fluorine ingress at the (111) face of molybdenum, F coverage 1.9 atoms/nm², from the most stable surface site to the most stable subsurface site up to 2.15 Å deep / rev-vdW-DF2 + harmonic transition-state theory (remark: not checked against measurements) / log₁₀ k (T = 200 °C, k in s⁻¹): -48.8 / log₁₀ k (T = 300 °C, k in s⁻¹): -38.1 / log₁₀ k (T = 400 °C, k in s⁻¹): -30.6
amorphous Si₄₄O₆₆ cell representing SiOₓ at x = 1.5, reaction Si-O + HCl → Si-Cl + H-O of one molecule with one Si-O bond, single site chosen for a low-energy product: bond length 1.63 Å, Si under attack with 4 O neighbors, departing O with 2 Si neighbors and a bond angle of 153° / transition-state theory on r2SCAN+rVV10 (remark: not checked against measurements; the glass is a bond-switching model; may be several orders of magnitude too high; no tunnelling or back reaction) / log10(k/s⁻¹) at 25 °C, with the molecule already next to the bond: -8.5 / decadic logarithm of the rate in s⁻¹, normalised per bond, with the dissolved molecules in equilibrium with 1 bar of gas at 25 °C: -15.1
amorphous GeSe2, reaction Ge-Se + NH3 → Ge-NH2 + H-Se of one molecule with one Ge-Se bond, at one 2.37 Å bond picked for a low transition state, with the attacked Ge bonded to 4 Se, and the leaving Se to 2 Ge at an angle of 101° to the bond / transition-state theory on r2SCAN+rVV10 (remark: not checked against measurements; a learned potential made the glass; may be several orders of magnitude too high; a higher saddle may lie on the way; no tunnelling or back reaction) / log10(k/s⁻¹) at 25 °C, with the molecule already next to the bond: 2.8 / decadic logarithm of the rate in s⁻¹, normalised per bond, with the dissolved molecules in equilibrium with 1 bar of gas at 25 °C: 0.5
outward migration of oxygen at the Si/Ti-terminated (0001) surface of Ti₅Si₃, 4.2 at./nm² of adsorbed O (2 per simulation cell), weakest-bound atom migrating from the deeper (2.15–4.3 Å) to the shallower (≤ 2.15 Å) subsurface region, most stable site in each, others as surface spectators / r2SCAN+rVV10 + harmonic transition-state theory on rescaled rev-vdW-DF2 geometries and vibrations (remark: not checked against measurements; the slab may have a lower magnetic state; run without spin, though it may be magnetic) / log₁₀ k (T = 200 °C, k in s⁻¹): -21.1 / log₁₀ k (T = 300 °C, k in s⁻¹): -15.1 / log₁₀ k (T = 400 °C, k in s⁻¹): -11.0
outward migration of nitrogen at the Co/Si-terminated (100) surface of CoSi, N coverage 5.1 atoms/nm² (4 per cell), most weakly bound atom moving from its most stable subsurface site (depth ≤ 2.15 Å) to its most stable surface site, the rest staying adsorbed / r2SCAN+rVV10 + harmonic transition-state theory on rescaled rev-vdW-DF2 geometries and vibrations (remark: not checked against measurements; the slab may have a lower magnetic state; magnetic, but relaxed without spin; the saddle leads to a state with a displaced host atom) / log₁₀ k (T = 200 °C, k in s⁻¹): 9.6 / log₁₀ k (T = 300 °C, k in s⁻¹): 10.2 / log₁₀ k (T = 400 °C, k in s⁻¹): 10.7
outward diffusion of B at the Ni-terminated δ-Ni2Si(100) surface, axes b < a < c, 1.9 B atoms/nm², from its most stable site up to 2.15 Å deep to that on the surface / RPBE + harmonic transition-state theory on rescaled rev-vdW-DF2 geometries and vibrations (remark: not checked against measurements) / log₁₀ k (T = 200 °C, k in s⁻¹): 0.5 / log₁₀ k (T = 300 °C, k in s⁻¹): 2.7 / log₁₀ k (T = 400 °C, k in s⁻¹): 4.1
organosilica glass (SiCOH) with equimolar CH3 and Si (model composition Si₂₂C₂₂O₃₃H₆₆), reaction Si-O + H2S → Si-SH + H-O of one molecule with one Si-O bond, scissile bond of 1.63 Å chosen to give a low-energy transition structure, attacked Si center bearing 3 O and 1 C, departing O 2-fold coordinated by Si with a bond angle of 132° / transition-state theory on r2SCAN+rVV10 (remark: not checked against measurements; the glass is a bond-switching model; may be several orders of magnitude too high; rough, as the saddle's unstable mode wasn't resolved; no tunnelling or back reaction) / log10(k/s⁻¹) at 25 °C, with the molecule already next to the bond: -19.0 / decadic logarithm of the rate in s⁻¹, normalised per bond, with the dissolved molecules in equilibrium with 1 bar of gas at 25 °C: -20.4
S in-diffusion at Si-terminated IrSi(011), axes b < a < c, 1.3 S atoms/nm², from its most stable site up to 2.15 Å deep to that 2.15 to 4.3 Å deep / BEEF-vdW + harmonic transition-state theory on rescaled rev-vdW-DF2 geometries and vibrations (remark: not checked against measurements; metastable, as a structure with a displaced host atom lies over 1 eV lower; a whole plane shifted sideways, so it may depend on the slab's size) / log₁₀ k (T = 200 °C, k in s⁻¹): -0.4 / log₁₀ k (T = 300 °C, k in s⁻¹): 2.0 / log₁₀ k (T = 400 °C, k in s⁻¹): 3.7